Simulation summary

When Rh(CO) adsorbed on Rh(111) with a precoverage of 9.9 AlCl nm⁻² (1.01 nm² of surface per periodic cell) is calculated with optB88-vdW//rev-vdW-DF2 (remark: the same calculation in rev-vdW-DF2 missed its lab check on clean surfaces; the surface itself rearranges; the layer rearranges into a higher form than its reference, and a lower one may exist), the E_f (vs. Rh(s), CH4(g), H2O(g), H2(g)) is 1.95 eV and the change in adsorption energy relative to the clean surface (positive = weaker binding) is 0.03 eV. When OH on the Si-terminated tetragonal MoSi2(112) surface at an initial O coverage of 12.1 atoms/nm² (1.24 nm² of surface per periodic cell) is calculated with RPBE//rev-vdW-DF2 (remark: the same calculation in rev-vdW-DF2 missed its lab check on clean surfaces; the surface itself rearranges; the layer rearranges into a higher form than its reference, and a lower one may exist; the layer has a lower arrangement that the search missed; may include a further rebuilding of the surface), the formation energy w.r.t. H2O(g) + H2(g) is -1.36 eV and the change in adsorption energy relative to the clean surface (positive = weaker binding) is -0.27 eV. When Ti(CH2)(CH3)Cp2 adsorbed on Si-terminated C49-TiSi2(021) (axes a < c < b) is calculated with rev-vdW-DF2 (remark: this method missed its lab check), the reaction energy of formation from solid titanium, gaseous CH4 and gaseous H2 is 10.15 eV. We ran RPBE//rev-vdW-DF2 on Ti(CH3CH(CH3)O)3(CH3C(CH3)O) adsorbed on N/Ti-terminated TiN(100) (remark: the same calculation in rev-vdW-DF2 missed its lab check) and found that its E_f (vs. Ti(s), CH4(g), H2O(g), H2(g)) is 7.63 eV. When amorphous indium gallium zinc oxide (In:Ga:Zn = 2:3:1 in atomic ratio) with interstitial oxygen (at a site where it rests at charge 0 as a peroxide ion, with O bonded to Ga at 2.11 Å, In at 2.20 Å, In at 2.54 Å, and O bonded to Ga at 2.16 Å, In at 2.17 Å, In at 2.48 Å, Fermi level at the conduction band minimum, against ½O2) is calculated with HISS (remark: a learned potential made the glass; not checked against measurements, and a related check on crystals missed; one site in one model; includes a lasting rearrangement of the glass), the defect formation energy E^f[X^q] for q = -2 is -2.67 eV. We ran HSE06 (relaxed in HSE06) on interstitial O in amorphous In-Ga-Zn oxide (In:Ga:Zn = 5:1:6) (at a site where it rests at charge 0 as a peroxide ion, with O bonded to Zn at 2.15 Å, In at 2.26 Å, Zn at 2.45 Å, and O bonded to Zn at 2.01 Å, In at 2.23 Å, Ga at 2.32 Å, Fermi level at the conduction band minimum, against ½O2) (remark: a learned potential made the glass; not checked against measurements, and a related check on crystals missed; one site in one model) and found that its defect formation energy E^f[X^q] for q = 0 is 0.77 eV and its defect formation energy E^f[X^q] for q = -2 is -0.13 eV. We ran HSE06 (relaxed in HSE06) on a single Cl-for-O substitution in amorphous-phase InGaZnO4 (mean over sites, EF = E_CBM, vs. ½Cl2 and ½O2) (remark: a learned potential made the glass; not checked against measurements) and found that its defect formation energy E^f[X^q] for q = +1 is 1.87 eV. When C2H5 on Al/Sc-terminated Al3Sc(111) with 13.8 preadsorbed Al atoms/nm² (1.16 nm² of surface per periodic cell) is calculated with rev-vdW-DF2 (remark: this method missed its lab check on clean surfaces), the formation energy w.r.t. CH4(g) + H2(g) is 1.06 eV and the change in adsorption energy relative to the clean surface (positive = weaker binding) is 0.13 eV. We ran optB88-vdW//rev-vdW-DF2 on CHCC(C)CC* on Ru(10-11) (remark: the same calculation in rev-vdW-DF2 missed its lab check) and found that its formation energy w.r.t. CH4(g) + H2(g) is 7.44 eV. When an O2_i molecule in a-In-Ga-Zn-O at an In:Ga:Zn atomic ratio of 1:1:2 (average over void-adjacent sites, EF = EC, referenced to gas-phase O2) is calculated with r2SCAN (remark: a learned potential made the glass; not checked against measurements, and a related check on crystals missed; without dispersion), the defect formation energy E^f[X^q] for q = 0 is 0.55 eV, the defect formation energy E^f[X^q] for q = -1 is 0.21 eV and the defect formation energy E^f[X^q] for q = -2 is -0.14 eV. We ran optB88-vdW//rev-vdW-DF2 on Ni(CH3N(CH3)CH2CHN(CH3)CH3)Cl2 adsorbed on the Ni(111) surface (remark: the same calculation in rev-vdW-DF2 missed its lab check; some starts fell apart, so it may be short-lived) and found that its energy of formation from Ni(s), CH4(g), NH3(g), HCl(g) and H2(g) is 2.61 eV. When a single Cl-for-O substitution in amorphous-phase Ga2O3 (O site with O–Ga bonds of 1.86, 1.86 and 1.89 Å before defect formation, εF at the CBM, μ = ½E(Cl2) and ½E(O2)) is calculated with HISS (remark: a learned potential made the glass; not checked against measurements; one site in one model; may include the glass's own relaxation; includes a lasting rearrangement of the glass), the defect formation energy E^f[X^q] for q = +1 is 4.38 eV and the defect formation energy E^f[X^q] for q = -1 is 3.58 eV. We ran r2SCAN on the Cl_O defect in a-In-Zn-O (In/Zn = 1/3) (site: O, original neighbors: Zn 1.95 Å, Zn 1.98 Å, Zn 2.01 Å, In 2.22 Å, Fermi level: CBM, reference states: ½Cl2 and ½O2) (remark: a learned potential made the glass; not checked against measurements; one site in one model) and found that its defect formation energy E^f[X^q] for q = +1 is 1.62 eV. We ran HSE06 on an O vacancy near the interface of amorphous HfO2 on amorphous InGaZnO4 (0.7 Å into the amorphous InGaZnO4 from interface 1, at a site bonded to 1 Hf + 1 In + 1 Zn, Fermi level at the VBM of amorphous InGaZnO4, against O2 molecules) (remark: one site in one model; a nearby site is lower; a lower state of another sort isn't counted; not checked against measurements) and found that its E^f (q = +1) is 1.79 eV. When interstitial H near the interface of amorphous Al2O3 on amorphous InGaZnO4 (4.7 Å into the amorphous InGaZnO4 from interface 1, bonded to 1 O at charge +1, bonded to 1 In + 1 Zn at charge -1, Fermi level at the VBM of amorphous InGaZnO4, against H2 molecules) is calculated with HSE06 (remark: one site in one model; includes a wider rearrangement of the stack; not converged with the cell's size; not checked against measurements), the E^f (q = +1) is -3.51 eV. We ran rev-vdW-DF2 on a cyclo[CH(SiH)CHCHCHCH] adsorbate on CsCl-type RuSi(110), Ru/Si-terminated (remark: this method missed its lab check) and found that its formation energy taking SiH4(g), CH4(g) and H2(g) as reference states is 4.09 eV. We ran r2SCAN on oxygen vacancy near the interface of silicon (001) with HfO2 (2.7 Å into the amorphous HfO2 from interface 1, the upper (001) face of Si against HfO2, at a site bonded to 3 Hf, Fermi level at the VBM of Si, against O2 molecules) (remark: one site in one model; a nearby site is lower; a lower state of another sort isn't counted; not converged with the cell's size; a lower structure may be missing; not checked against measurements) and found that its E^f (q = +2) is 4.22 eV. When near-interface oxygen vacancy in a-HfO2/a-SiO2 (a-HfO2, 5.5 Å from interface 1, 3-Hf-bonded site, EF at a-HfO2 VBM, chemical potential from the O2 molecule) is calculated with r2SCAN (remark: one site in one model; not checked against measurements), the E^f (q = +1) is 3.00 eV and the E^f (q = 0) is 6.61 eV. When dmap adsorbed on Ni/Si-terminated NiSi(010) (axes b < a < c) (dmap: 1-dimethylamino-2-propoxide) is calculated with RPBE//rev-vdW-DF2 (remark: the same calculation in rev-vdW-DF2 missed its lab check), the formation energy w.r.t. CH4(g) + H2O(g) + NH3(g) + H2(g) is 5.02 eV. When CN adsorbed on Mo(321) precovered with 9.0 C per nm² (1.11 nm² cell) is calculated with optB88-vdW//rev-vdW-DF2 (remark: the same calculation in rev-vdW-DF2 missed its lab check on clean surfaces; the surface itself rearranges; the layer rearranges into a higher form than its reference, and a lower one may exist; the search may have missed a lower arrangement of the layer; may include a further rebuilding of the surface), the formation energy taking CH4(g), NH3(g) and H2(g) as reference states is 1.02 eV and the change in adsorption energy relative to the clean surface (positive = weaker binding) is 0.65 eV. When F on O's site in amorphous In-Ga oxide (In:Ga = 1:5) (mean over 3 sites with 1 In + 2 Ga around the defect's anion, Fermi level at the conduction band minimum, against ½F2 and ½O2) is calculated with HSE06 (remark: a learned potential made the glass; not checked against measurements), the defect formation energy E^f[X^q] for q = +1 is 0.08 eV. When OH* on Cu(111) is calculated with RPBE//rev-vdW-DF2 (remark: the same calculation in rev-vdW-DF2 missed its lab check), the formation energy w.r.t. H2O(g) + H2(g) is 0.44 eV. We ran HSE06 (relaxed in HSE06) on N occupying the oxygen site in amorphous 4:2:3 In-Ga-Zn oxide (mean over sites, EF = E_CBM, vs. ½N2 and ½O2) (remark: a learned potential made the glass; not checked against measurements, and a related check on crystals missed) and found that its defect formation energy E^f[X^q] for q = +1 is 5.50 eV, its defect formation energy E^f[X^q] for q = 0 is 4.69 eV and its defect formation energy E^f[X^q] for q = -1 is 3.95 eV. When an O vacancy near the interface of SiO2 on Si-strained Si0.5Ge0.5(001) (depth 5.6 Å in a-SiO2 from interface 2, 2-fold Si-coordinated site, EF = EV(Si0.5Ge0.5), O2 molecule as reference) is calculated with r2SCAN (remark: one site in one model; not checked against measurements), the E^f (q = 0) is 5.86 eV.